According to PBEsol+D4, the (11$\bar{2}$0) face of Li$_2$UN$_2$ (space group P$\bar{3}$m1, #164) (5.2-Å-thick slab) has a WF of 3.0 eV. At the r²SCAN+rVV10 level, the (001) surface of V2MnPd8 (space group C2/m) (11.7 Å film) shows a WF of 4.4 eV. At the r²SCAN level, a C atom occupying a N lattice site (3-fold site) in a sheet of W$_2$N$_3$ (1/21 substitution) (remark: doubtful) shows a WF of 7.1 eV. At the mBEEF level, the (100) surface of BaSn2Ge2 (space group I4/mmm) (9.8 Å film) shows a WF of 3.6 eV. At the r²SCAN level, the (11$\bar{2}$0) face of Au$_4$In$_3$Sb$_3$ (space group P3m1, #156) (4.6-Å-thick slab) shows a WF of 4.4 eV. At the LDA level, a (001) thin film of Ba$_2$CoN$_2$ (thickness t ≈ 13 Å (ordered-cell indices), O substitution at the outermost N sites) (remark: doubtful) shows a WF of 1.6 eV. At the N12 level, the (10$\bar{1}$0) face of ZrPtSi (space group P$\bar{6}$2m, #189) (20.8-Å-thick slab) shows a WF of 4.2 eV. At the HSE12s level, the (11$\bar{2}$0) face of Hf$_2$PtNiSi$_2$ (space group R3m, #160) (6.3-Å-thick slab) (remark: doubtful: the run may have ended in a false, metastable or unconverged electronic or spin state) shows a WF of 4.2 eV. According to PBEsol, the (010) face of SrLaGa$_2$ (space group P2$_1$/m, #11) (8.7-Å-thick slab) has a WF of 2.9 eV. According to HSE06, a (001) thin film of TiTaSn (ca. 7 Å thick) has a WF of 4.2 eV. At the rev-vdW-DF2 level, the (001) face of rock-salt ThC (5.3-Å-thick slab) shows a WF of 2.9 eV. According to r²SCAN, the (010) face of Mg$_2$Ir$_3$Zn$_3$ (space group Amm2, #38) (5.9-Å-thick slab) has a WF of 4.7 eV. At the PBEsol level, the (11$\bar{2}$0) face of Co$_3$Al (space group P$\bar{6}$m2, #187) (6.4-Å-thick slab) shows a WF of 4.4 eV. According to BLYP, the (100) surface of TiIr2Ga (space group I4/mmm) (6.1 Å film) has a WF of 4.2 eV. According to rMS-RPBEl, the (010) face of Zr$_2$AlSi$_2$ (space group C2/c, #15) (10.4-Å-thick slab) has a WF of 3.6 eV. According to r²SCAN, a (10$\bar{1}$0) thin film of HfNbCSn (about 8 Å thick, with germanium in place of the outermost tin) has a WF of 3.9 eV.